Computed values

Al2Te5 (space group C2/m), temp. 300 K; r2SCAN+rVV10; third-order anharmonic force in classically sampled thermal configurations as a percent of the harmonic force: 18; percentage share of four-phonon interactions in the scattering of heat-conducting phonons: 12; percentage of κ_lat carried by phonon coherences: 2
Sc3IrC4 (space group Immm), free holes; r2SCAN + spin-orbit coupling (remark: The undoped crystal's own electrons and holes change the coefficient by 10 μV/K or more up to 10²¹ per cm³ at 300 K, up to 10²¹ at 600 K and up to 10²¹ at 900 K, and the second set's often at heavier doping and lower temperature too. Those values hang on the overlap, and on giving electrons and holes the same relaxation time. r2SCAN can close a real gap); Seebeck coefficient (1e+18 cm⁻³ doping, 900 K): 20 μV K⁻¹; Seebeck coefficient (1e+19 cm⁻³ doping, 900 K): 20 μV K⁻¹; Seebeck coefficient (1e+20 cm⁻³ doping, 900 K): 20 μV K⁻¹; Seebeck coefficient (1e+21 cm⁻³ doping, 900 K): 18 μV K⁻¹
Ag2GaBO4 (space group I-4), temp. 300 K; DFT-r2SCAN; phononic part of the thermal conductivity: 1.4 W m⁻¹ K⁻¹; κ_lat without phonon-isotope scattering: 1.4 W m⁻¹ K⁻¹; lattice thermal conductivity at a grain size of 100 nm: 1.3 W m⁻¹ K⁻¹; lattice component of thermal diffusivity: 0.54 mm²/s; constant-volume volumetric heat capacity ρc_v: 2.68 MJ/(m³ K); heat-capacity-weighted phonon–phonon linewidth in per cent of frequency: 5.0
YNbPt2Sn2 (space group Pmn21); HSE06 + spin-orbit coupling; intrinsic electron or hole concentration at 600 K: 1.7e+16 cm⁻³; intrinsic electron or hole concentration at 900 K: 6.9e+17 cm⁻³